First-principles data

With r2SCAN+U, we obtain for Fe2Ti3O8 (No. 96) a formation energy of -2.73 eV per atom.